Simulation summary

compound  symmetry  system  functional  calculated band gap [eV]
Fe2CoNi4  Imm2  -  PBEsol  0.00
Cd4In2AsPN8  Pm  on the lattice of Zn4In2AsPN8  PBEsol+D3(BJ)  0.86
Ag2SiSeTe2  Cmc21  -1.6% biaxial strain in the (100) plane  optB88-vdW  0.45
K2MnCl4Br2  I4/mmm  -  LDA  0.68
TaW4Cr4  I4/mmm  +1% biaxial strain in the (001) plane  r2SCAN  0.00
GaSF  P3m1  at 1 GPa  rVV10  2.78
MnCrB4  P6/mmm  -  PBEsol  0.00
La2AsPO8  I-4  +2% uniaxial strain along [100], other dimensions held  HSE06  6.34
Co4RhNiAl6  Imm2  -  PBEsol  0.00
MnFe3N4  Fmm2  -  LDA  0.00
Pb2HgSnS4  R-3m  -  GW (G0W0 from r2SCAN)  0.67
Nb3C2  P4/mbm  -  r2SCAN  0.00